Simulation summary

Crystal	Symmetry	System	Functional	Remark	Result	experiment
Mg3MnO4	Pm-3m, cubic	-	DFT (PBEsol)	doubtful	hole mass (harmonic mean over directions) 1.375 m_e	-
InGaAl2O6	R3, rhombohedral	-	DFT (PBE)	doubtful	hole mass (harmonic mean over directions) 1.671 m_e	-
27R-carborundum	R3m, rhombohedral	uniaxially strained by -1.6% along [11-20]	GFN1-xTB (tight binding)	-	hole mass (harmonic mean over directions) 1.068 m_e	unstrained SiC (phase not stated): hole mass 1 m_e
LiAuI4	P2_1/c, monoclinic	biaxial ε∥ = +1.5%, (001) plane	PBE+D3(BJ)	doubtful	hole mass (harmonic mean over directions) 1.051 m_e	-
LaGaO3 (lanthanum gallium oxide)	Imma, orthorhombic	-	LDA (VWN)	doubtful	hole mass (harmonic mean over directions) 1.531 m_e	-
CuGaSiO4	Cc	-1% biaxial strain in the (001) plane	DFT (PBE)	-	hole mass (harmonic mean over directions) 3.909 m_e; energy relative to the unstrained cell 1.140 meV/atom; mean in-plane stress, positive in tension -1.575 GPa	-
LaYIn2O6	P3m1	-	DFT (r2SCAN)	-	hole mass (harmonic mean over directions) 5.677 m_e	-
Li2S (dilithium sulfide)	Fm-3m, cubic	in the Li2Se lattice	r2SCAN+D3(BJ)	-	hole mass (harmonic mean over directions) 0.801 m_e; shear modulus (Hill average) 27.41 GPa; Young's modulus (Hill average) 59.40 GPa; elastic constant C11 64.85 GPa; elastic constant C12 3.23 GPa	-
Pb3BrI5	P3m1, trigonal	-	optB88-vdW	-	hole mass (harmonic mean over directions) 1.496 m_e	-
Ga5P2As3	I-4m2, tetragonal	-	DFT (PBE)	-	hole mass (harmonic mean over directions) 0.109 m_e	-
wurtzite SnC	P63mc	-0.75% biaxial strain in the (0001) plane	GLLB-SC	-	hole mass (harmonic mean over directions) 0.187 m_e	-
CaCo2O4	Pnma, orthorhombic	-	DFT (PBEsol)	doubtful	hole mass (harmonic mean over directions) 8.116 m_e	-
HfGeSi2O8	P3m1, trigonal	at 1.5 GPa	DFT (PBE)	-	hole mass (harmonic mean over directions) 1.764 m_e	-
In3GaO6	R3	+2.25% shear strain between [0001] and [11-20]	DFT (PBE)	doubtful	hole mass (harmonic mean over directions) 1.682 m_e	-
tetragonal barium tin tetrafluoride	-	-2.4% (001) biaxial strain, out-of-plane dimension fixed	PBE+D3(BJ)	-	hole mass (harmonic mean over directions) 2.133 m_e; mean in-plane stress, positive in tension -2.556 GPa	-
AlGa3N4	P-43m, cubic	-	DFT (LDA)	-	hole mass (harmonic mean over directions) 0.480 m_e	-
SrCaZrTiO6	P-42c, tetragonal	uniaxially strained by +2% along [001]	r2SCAN+D3(BJ)-ATM	-	hole mass (harmonic mean over directions) 1.325 m_e; energy relative to the unstrained cell 4.528 meV/atom; uniaxial stress, positive in tension 5.684 GPa	-
Hf3Si3N8	Pm, monoclinic	-	GLLB-SC	doubtful	hole mass (harmonic mean over directions) 1.936 m_e	-
LuSi2NbO8	I-4m2	-	DFT (PBE)	-	hole mass (harmonic mean over directions) 3.084 m_e	-
Zr3S2Se4	P-3m1, trigonal	-	DFT (LDA)	doubtful: the gap is so narrow that the bands may be inverted	hole mass (harmonic mean over directions) 0.246 m_e	-
Cu2InGaO4	P2/m	-3% uniaxial strain along [100], other dimensions held	DFT (r2SCAN)	doubtful	hole mass (harmonic mean over directions) 1.051 m_e	-
SnSi7C8	R3m	+1% uniaxial strain along [11-20]	GFN1-xTB (tight binding)	-	hole mass (harmonic mean over directions) 1.533 m_e	-
SnSi5Ge6	Pm, monoclinic	-	GLLB-SC	-	hole mass (harmonic mean over directions) 0.145 m_e	-
BaSrHf2O6	Amm2, orthorhombic	-	DFT (LDA)	doubtful	hole mass (harmonic mean over directions) 1.196 m_e	-
vaterite calcium carbonate (Ama2 model)	-	biaxial ε∥ = +1%, (001) plane	DFT (PBE)	doubtful	hole mass (harmonic mean over directions) 2.983 m_e	-
NaInTe2	I4/mcm	-	GLLB-SC	-	hole mass (harmonic mean over directions) 0.553 m_e	-
Ba2ZrPbO6	P4/mmm, tetragonal	-	DFT (PBEsol)	doubtful	hole mass (harmonic mean over directions) 0.827 m_e	-
Al4SeS3	Pm, monoclinic	-	DFT (PBEsol)	-	hole mass (harmonic mean over directions) 0.860 m_e	-
Cs3TiF7	P4/mbm, tetragonal	biaxial ε∥ = +2.4%, (001) plane	DFT (PBE)	doubtful	hole mass (harmonic mean over directions) 3.352 m_e	-
alpha-PbO2-type GeO2	Pbcn	-	PBE+D3	doubtful	hole mass (harmonic mean over directions) 0.693 m_e	-
Al4P3N	P-43m, cubic	-	DFT (PBE)	-	hole mass (harmonic mean over directions) 0.417 m_e; shear modulus (Hill average) 56.42 GPa; Young's modulus (Hill average) 142.2 GPa; elastic constant C11 151.2 GPa; elastic constant C12 72.90 GPa	-
Ga4Se3Te3	-	two-dimensional crystal	DFT (PBE)	-	hole mass (harmonic mean over directions) 0.184 m_e	-